With SOGGA, we obtain for a neutral Ti-on-Al antisite in TiMo<sub>5</sub>PtAl [No. 25] (supercell size: 32 atoms) a density of states within about 0.4 eV of the Fermi level of 0.911 states/eV per atom.
Calculations on VSe [Cmcm] with r²SCAN yield a lattice constant a of 3.840 Å, a lattice constant b of 6.374 Å and a lattice constant c of 6.031 Å.
Calculations on LaAg<sub>2</sub>Al<sub>2</sub> (100) [No. 129] (film thickness 11.0 Å) with HSEsol yield a work function of 3.80 eV.
With r²SCAN, we obtain for CsRbHCl (11-20) [No. 160] (film thickness 9.1 Å) a surface energy of 0.22 J/m2.
Calculations on the (010) surface of NpPt [Cmcm] (15.4 Å film) with GGA-PBEsol yield a density of states within about 0.2 eV of the Fermi level of 3.874 states/eV per atom, a spin polarisation near the Fermi level of 84.25 % and a largest spin moment on one atom of 3.638 μB.
Calculations on Al-site Fe in Nb<sub>2</sub>AlC MAX phase (x_Fe = 12.5%) with GGA-PBEsol yield a density of states within about 0.4 eV of the Fermi level of 0.433 states/eV per atom, a spin polarisation near the Fermi level of -3.34 % and a largest spin moment on one atom of 2.777 μB.
Calculations on Cd<sub>2</sub>HgSeTe<sub>2</sub> [No. 8] with evGW0@r2SCAN yield a calculated widest gap near the Fermi level of 0.683 eV and a calculated gap between filled and empty levels of 0.683 eV.
Calculations on Pb-site Au (site 3 of 3) in Pb<sub>3</sub>Hf<sub>2</sub>SnO<sub>9</sub> [No. 156] (1 out of 9) with r2SCAN+rVV10 yield a net spin moment of the cell of 1 μB and a largest spin moment on one atom of 0.381 μB.
Calculations on Ti-site Mn in LiNbO3-type magnesium titanate [No. 161] (x_Mn = 12.5%) with r²SCAN yield a net spin moment of the cell of 3 μB and a largest spin moment on one atom of 2.596 μB.
Calculations on MgPd7Sb2As2 [C2/m] with HISS yield a density of states within about 0.4 eV of the Fermi level of 0.351 states/eV per atom.
With DFT-LDA, we obtain for MgScNi (10-10) [No. 189] (film thickness 12.1 Å) a density of states within about 0.2 eV of the Fermi level of 0.898 states/eV per atom.
Calculations on BaSiSe<sub>3</sub> [No. 12] with r2SCAN+SOC (remark: doubtful: it includes the strain energy of another functional's geometry) yield a formation energy of -1.33 eV/atom.
With BEEF-vdW, we obtain for the (110) surface of Ca2Ni3O8 [C2/m] (10.0 Å film) an electron affinity of 5.20 eV.
With r²SCAN, we obtain for UFe2CSi [Cmcm] (remark: doubtful) a density of states within about 0.2 eV of the Fermi level of 0.785 states/eV per atom, a spin polarisation near the Fermi level of 46.82 % and a largest spin moment on one atom of 1.665 μB.
Calculations on InBiSb [No. 194] with PET-OMat-S (machine-learned potential) (remark: doubtful: the cell and its end members may not have kept one structure) yield an energy of mixing from InBi2 and InSb2 in the P6/mmm structure of 2.851 meV/atom.
With rev-vdW-DF2, we obtain for Ta substituting for Zr in HfZr2TiSi8 [Amm2] (1 in 8) (remark: doubtful: it includes the strain energy of another functional's geometry) a substitution energy of 1.34 eV.
With HSE, we obtain for ordered Sc<sub>0.5</sub>In<sub>0.5</sub>N [No. 156] a calculated widest gap near the Fermi level of 1.791 eV and a calculated gap between filled and empty levels of 1.791 eV.
With GGA-PBEsol, we obtain for a (110) film of AgBr (about 14 Å thick) an ionization energy of 5.35 eV.
With r²SCAN, we obtain for Ni<sub>3</sub>Ge (100) [No. 59] (film thickness 8.1 Å) a density of states within about 0.2 eV of the Fermi level of 0.956 states/eV per atom.
With GGA-PBEsol, we obtain for Pu-site La in PuGa<sub>6</sub> [No. 125] (1 out of 4) (remark: not the ground state) a lattice constant a of 5.879 Å, a lattice constant c of 7.608 Å, a mean distance from the doped site to its 12 nearest neighbours of 3.189 Å and a change in volume per atom of 1.544 %.
Calculations on In<sub>6</sub>AlGa<sub>3</sub>P<sub>4</sub>As<sub>6</sub> [No. 6] with HSE yield a volume of 25.1 Å³/atom.
With HSE, we obtain for vanadium-site Sb in α-vanadium pentoxide [No. 59] (1 out of 8) a calculated widest gap near the Fermi level of 2.984 eV and a calculated gap between filled and empty levels of 2.984 eV. As measured, undoped V2O5 (Pmmn) has a band gap of 2.23 eV.
With r²SCAN, we obtain for a neutral N vacancy in Hf<sub>2</sub>TiInN [No. 123] (30-atom supercell, elemental reference states) (remark: doubtful: it includes the strain energy of another functional's geometry) a formation energy of 3.83 eV.
With HSE, we obtain for MgY<sub>6</sub>Ru<sub>5</sub> (001) [No. 71] (film thickness 14.4 Å) a calculated band gap of 0.00 eV.
Calculations on a neutral Se vacancy (site 8 of 8) in Zr<sub>2</sub>SnPtSe<sub>8</sub> [No. 156] (supercell size: 36 atoms) with r2SCAN+D3(BJ)-ATM yield a calculated gap between filled and empty levels of 0.000 eV.
With r²SCAN, we obtain for Cu<sub>2</sub>InSn (100) [No. 59] (film thickness 8.2 Å) a surface energy of 0.97 J/m2.
Calculations on a neutral Na vacancy (site 2 of 2) in Na<sub>3</sub>Sr<sub>2</sub>CaSb<sub>2</sub>Bi [No. 38] (supercell size: 36 atoms) with B3LYP (remark: doubtful) yield a net spin moment of the cell of 0.000 μB and a largest spin moment on one atom of 0.142 μB.
Calculations on Sr-site Ca in Sr<sub>2</sub>Pd<sub>3</sub> [No. 15] (1 out of 12) with rev-vdW-DF2 (remark: doubtful: it includes the strain energy of another functional's geometry) yield a substitution energy of -0.09 eV.
With TASK, we obtain for GaAl<sub>2</sub>AsSb<sub>2</sub> (100) [No. 119] (film thickness 6.4 Å) an electron affinity of 4.53 eV.
Calculations on Sc<sub>2</sub>SbS [No. 160] with r²SCAN yield a formation energy of -1.53 eV/atom.
Calculations on IrPdPtAgO6 [R3] with optB86b-vdW yield a formation energy of -0.48 eV/atom.
Calculations on Mg-site Au in MgYCu [No. 57] (1 out of 8) with HSE yield a substitution energy of -1.23 eV.